## Mg₂Co₃Pt₃C₂ (No. 115)
PBEsol results
enthalpy of formation: -0.08 eV/atom

## CrNbN₂ (No. 166)
PBEsol results
enthalpy of formation: -0.87 eV/atom

## CuGe₂SnO₅ (No. 156)
SevenNet-0 (machine-learned potential) results
remark: doubtful: it includes the strain energy of another functional's geometry
enthalpy of formation: -0.99 eV/atom

## CsNa₂ (No. 194)
LDA results
enthalpy of formation: -0.02 eV/atom

## Li₂TaOsS₆ (No. 146)
PBEsol results
enthalpy of formation: -0.67 eV/atom

## HfSiO4 (P63mc)
r²SCAN+rVV10 results
enthalpy of formation: -3.22 eV/atom
experiment: HfSiO4 (hafnon (zircon structure), I41/amd): formation enthalpy -2050.6 kJ/mol (298 K, drop solution calorimetry)

## CuWMoAl (F-43m)
LDA results
enthalpy of formation: 0.17 eV/atom

## multilayer Ti₃C₂ MXene
LDA results
remark: doubtful: it includes the strain energy of another functional's geometry
enthalpy of formation: -0.75 eV/atom

## La₂NiTiO₆ (No. 123)
PBEsol results
enthalpy of formation: -2.90 eV/atom

## Co₂Ni₂GeSi (No. 187)
MACE-MPA-0 (machine-learned potential) results
enthalpy of formation: -0.30 eV/atom

## ScGe₂SbTe₅ (No. 156)
LDA+SOC results
remark: doubtful: it includes the strain energy of another functional's geometry
enthalpy of formation: -0.34 eV/atom

## Mg₂H₂SnO₅ (No. 44)
PBEsol results
enthalpy of formation: -1.84 eV/atom

## GaInPSb (No. 160)
MACE-MPA-0 (machine-learned potential) results
enthalpy of formation: -0.21 eV/atom

## germanium(II) selenide (GeSe) (No. 194)
SCAN results
remark: doubtful: it includes the strain energy of another functional's geometry
enthalpy of formation: -0.09 eV/atom
experiment: GeSe (Pnma): formation enthalpy -50.3 kJ/mol, or -0.26066 eV/atom (298.15 K)

## Ba₂CaTi₃O₉ (No. 164)
PBEsol results
enthalpy of formation: -3.20 eV/atom

## FeNiO2 (P4/mmm)
PBE results
enthalpy of formation: -0.65 eV/atom

## Pb₂BiTaO₆ (No. 38)
r²SCAN results
remark: doubtful: it includes the strain energy of another functional's geometry
enthalpy of formation: -1.89 eV/atom

## Mo2TiVO8 (Pmmm)
PBE results
enthalpy of formation: -2.25 eV/atom

## AlGa₃O₆ (No. 8)
MACE-MPA-0+D3(BJ) (machine-learned potential) results
enthalpy of formation: -2.38 eV/atom

## SrLaFe₂O₆ (No. 123), FM
WC results
remark: doubtful: it includes the strain energy of another functional's geometry
enthalpy of formation: -2.35 eV/atom

## Sn4S2SeTe (Pmmm)
PBE results
enthalpy of formation: -0.34 eV/atom

## Re₂S₃Se (No. 8)
PBE+D3(BJ) results
enthalpy of formation: -0.42 eV/atom

## Hg₂SSe (No. 8)
PBE results
enthalpy of formation: -0.16 eV/atom

## Li8MgMn3Ir4 (P-42m)
PBE results
enthalpy of formation: -0.10 eV/atom